Computed values

ZrGeTeSe3 (space group Cmc21) by r2SCAN+rVV10 -> CBM effective mass 0.75 m_e
Co9Si4B2 (space group I-42m) by r²SCAN -> zz component of the Si electric-field-gradient tensor in its principal axis system 4.34 ×10²¹ V/m², asymmetry parameter η of the Si EFG tensor 0.04, zz component of the B electric-field-gradient tensor in its principal axis system 0.71 ×10²¹ V/m², asymmetry parameter η of the B EFG tensor 0.45, magnitude of the B quadrupole coupling constant 0.701 MHz, highest B NQR frequency 0.362 MHz
MnSc2Si (space group Amm2) by r²SCAN -> interband contribution to ε2 at 3 eV 11, interband contribution to ε2 at 5 eV 6.6
Cr2NaCs3O8 (space group P-3m1) by r2SCAN shifted to the HSE06 gap -> optical absorption edge at 1 μm⁻¹ (direct transitions only) 4.49 eV, calculated absorption threshold measured from the band-gap energy 0.00 eV, optical absorption edge at 10 μm⁻¹ (direct transitions only) 4.63 eV, α_dir(589 nm) 0.00 per μm, maximum theoretical PV efficiency for a 0.5-micrometer-thick absorber (direct absorption only) 0.0 %
MnRb2Br4 (space group P21/m) by r2SCAN+U+rVV10 -> CBM effective mass 0.44 m_e
AlZnPt (space group Cmcm) by r²SCAN -> mean Bader atomic volume of platinum 26.2 Å³, mean Bader atomic volume of zinc 11.9 Å³, mean Bader atomic volume of aluminum 6.5 Å³
CoHgCuF6 (space group C2/c) by r2SCAN+U -> volume per atom 13.4 A^3/atom
CeGdSi2I2 (space group P3m1) by r2SCAN+rVV10 -> volume per atom 28.6 A^3/atom